{"compound": "PtN2", "space_group": "Pa-3", "system": "Nb substituting for Pt, 1 in 8", "method": "r²SCAN-L", "remark": "doubtful: it includes the strain energy of another functional's geometry", "substitution energy [eV]": -0.70}
{"compound": "ZrFe3Ge2", "space_group": "P63/mmc", "system": "Ru substituting for Fe (14-fold site), 1 in 18", "method": "PBEsol", "substitution energy [eV]": 1.00}
{"compound": "MgHf2C", "space_group": "R-3m", "system": "Si substituting for C, 1 in 13", "method": "rev-vdW-DF2", "remark": "doubtful: it includes the strain energy of another functional's geometry", "substitution energy [eV]": 2.63}
{"compound": "Sr4Zr4O11", "space_group": "P1", "system": "Y substituting for Zr (site 4 of 4), 1 in 8", "method": "r2SCAN", "substitution energy [eV]": -0.37}
{"compound": "Nb2Pt3", "space_group": "C2/m, no. 12", "system": "Au substituting for Pt (Au_Pt) (next to 8 Nb and 4 Pt), site fraction 1/21", "method": "N12", "remark": "doubtful: it includes the strain energy of another functional's geometry", "substitution energy [eV]": 1.02}
{"compound": "TiNi2Te3", "space_group": "P21/m", "system": "Zr substituting for Ti, 1 in 4", "method": "SevenNet-l3i5 (machine-learned potential)", "remark": "doubtful: it includes the strain energy of another functional's geometry", "substitution energy [eV]": -0.33}
{"compound": "W3MoO12", "space_group": "Pmm2, no. 25", "system": "Ta substituting for W (Ta_W) (site 2 of 2), site fraction 1/6", "method": "r2SCAN", "remark": "doubtful", "substitution energy [eV]": -0.70}
{"compound": "Sn8Ge7Si", "space_group": "P1, no. 1", "system": "Al substituting for Sn (Al_Sn) (site 3 of 8), site fraction 1/16", "method": "r2SCAN", "substitution energy [eV]": -0.11}
{"compound": "half-Heusler VCoGe", "system": "P substituting for Ge (P_Ge), site fraction 1/8", "method": "r²SCAN+rVV10", "substitution energy [eV]": -0.59}
{"compound": "Pt8Au", "space_group": "I4/mmm, no. 139", "system": "Pd substituting for Pt (Pd_Pt) (next to 1 Au and 11 Pt), site fraction 1/24", "method": "r²SCAN+SOC", "remark": "doubtful: it includes the strain energy of another functional's geometry", "substitution energy [eV]": -0.15}
{"compound": "palmierite-type Ba3Nb2O8", "system": "Zr substituting for Ba (Zr_Ba) (4-fold site), site fraction 1/6", "method": "LDA", "remark": "doubtful: it includes the strain energy of another functional's geometry", "substitution energy [eV]": 3.69}
{"compound": "barium metaniobate (BaNb2O6)", "space_group": "Pbam, no. 55", "system": "Ir substituting for Nb (Ir_Nb), site fraction 1/8", "method": "r2SCAN", "substitution energy [eV]": 8.51}
{"compound": "FeNiGa2", "space_group": "P4/mmm, no. 123", "system": "Al substituting for Ga (Al_Ga), site fraction 1/16", "method": "r2SCAN", "substitution energy [eV]": -0.69}
{"compound": "Ge7Si3", "space_group": "I-4m2, no. 119", "system": "In substituting for Ge (In_Ge) (site 3 of 4), site fraction 1/21", "method": "HSE06", "substitution energy [eV]": 1.08}
{"compound": "Ti2Ta", "space_group": "P21/m, no. 11", "system": "Ag substituting for Ti (Ag_Ti) (site 1 of 8), site fraction 1/32", "method": "MACE-MPA-0 (machine-learned potential)", "substitution energy [eV]": 0.19}
{"compound": "Rb2KRhF6", "space_group": "Fm-3m, no. 225", "system": "Tl substituting for K (Tl_K), site fraction 1/4", "method": "r2SCAN", "substitution energy [eV]": 2.65}
{"compound": "La3CoBi", "space_group": "R-3m, no. 166", "system": "In substituting for Bi (In_Bi), site fraction 1/7", "method": "HSE06", "remark": "doubtful: it includes the strain energy of another functional's geometry", "substitution energy [eV]": 0.86}
{"compound": "TiMoN2", "space_group": "P63/mmc", "system": "W substituting for Mo, 1 in 8", "method": "LDA", "remark": "doubtful: it includes the strain energy of another functional's geometry", "substitution energy [eV]": 0.06}
{"compound": "indium(III) antimonide (InSb)", "system": "Ti substituting for In (Ti_In), site fraction 1/16", "method": "PBEsol", "remark": "doubtful", "substitution energy [eV]": 0.86}
{"compound": "Ta2WVS8", "space_group": "P3m1, no. 156", "system": "P substituting for S (P_S) (site 6 of 8), site fraction 1/24", "method": "r²SCAN+D3(BJ)", "substitution energy [eV]": 1.93}
{"compound": "niobium(IV) selenide (NbSe2)", "space_group": "P63/mmc, no. 194", "system": "Al substituting for Nb (Al_Nb) (site 1 of 2), site fraction 1/12", "method": "HSE06+D3(BJ)", "substitution energy [eV]": 1.42}
{"compound": "Ni5GeSi", "space_group": "P4/mmm", "system": "In substituting for Ge, 1 in 4", "method": "r²SCAN+SOC", "remark": "doubtful: it includes the strain energy of another functional's geometry", "substitution energy [eV]": 0.88}
{"compound": "HfTiGaC", "space_group": "P-3m1, no. 164", "system": "Ge substituting for C (Ge_C) (next to 6 Ti), site fraction 1/8", "method": "rev-vdW-DF2", "remark": "doubtful: it includes the strain energy of another functional's geometry", "substitution energy [eV]": 3.05}
{"compound": "AgZnBi", "space_group": "C2/m, no. 12", "system": "Sb substituting for Zn (Sb_Zn), site fraction 1/8", "method": "AM05", "remark": "doubtful: it includes the strain energy of another functional's geometry", "substitution energy [eV]": 0.65}